DFT results

According to r2SCAN+rVV10, C14H8CuN4S2 [C2/c, #15] has a net magnetization of 0.0 μB per atom.

At the DFT (r2SCAN) level, YSc2PdO [P4/mmm, #123] shows a net magnetization of 0.1 μB per atom.

At the DFT (r2SCAN) level, Ag3HfBr2F6 [C2/m, #12] shows a net magnetization of 0.1 μB per atom.

At the r2SCAN+rVV10 level, RbAmS2 [R-3m, #166] shows a net magnetization of 1.5 μB per atom.

At the r2SCAN+U level, KMgMoF6 [Imma, #74] shows a net magnetization of 0.3 μB per atom.

At the r2SCAN+rVV10 level, Rb4InNp3S8 [R-3m] shows a net magnetization of 0.7 μB per atom.

At the r2SCAN+U level, AuV2O6 [C2/c, #15] shows a net magnetization of 0.0 μB per atom.

According to r2SCAN+rVV10, Rb3CeAc2Se6 [C2/m, #12] has a net magnetization of 0.1 μB per atom.

According to DFT (r2SCAN), Li4Gd3Pb4 [Immm] has a net magnetization of 0.0 μB per atom.

According to r2SCAN+rVV10, Ba2TeBr2F [Ibam, #72] has a net magnetization of 0.0 μB per atom.

According to r2SCAN+U, CaAgNiF6 [C2/c, #15] has a net magnetization of 0.1 μB per atom.

According to r2SCAN+U, Sr4Ti3TaO12 [Im-3m, #229] has a net magnetization of 0.0 μB per atom.

According to DFT (r2SCAN), NiPd2Pt [C2/m, #12] has a net magnetization of 0.5 μB per atom.

At the DFT (r2SCAN) level, Cs3K2HgF9 [P-3m1, #164] shows a net magnetization of 0.1 μB per atom.

According to DFT (r2SCAN), MgZr2Cu2 [P4_2/mnm, #136] has a net magnetization of 0.2 μB per atom.

According to r2SCAN+U, CaMnMo2O8 [I-4m2, #119] has a net magnetization of 0.0 μB per atom.

At the r2SCAN+U+rVV10 level, Mn2PtI8 [C2/m, #12] shows a net magnetization of 0.0 μB per atom.

According to r2SCAN+rVV10, RbPuCl5 [C2/c, #15] has a net magnetization of 0.6 μB per atom.

At the r2SCAN+rVV10 level, Na3LaU2Se6 [C2/m, #12] shows a net magnetization of 0.5 μB per atom.

At the DFT (r2SCAN) level, Na3EuF7 [Cm] shows a net magnetization of 0.5 μB per atom.

According to DFT (r2SCAN), EuRhIr [Imma] has a net magnetization of 2.1 μB per atom.

At the r2SCAN+rVV10 level, LiBaCeTe3 [Cmcm, #63] shows a net magnetization of 0.0 μB per atom.

According to DFT (r2SCAN), ZnNpF6 [Fm-3m, #225] has a net magnetization of 0.4 μB per atom.

At the DFT (r2SCAN) level, Ti5MoMn4 [P4/mmm, #123] shows a net magnetization of 0.0 μB per atom.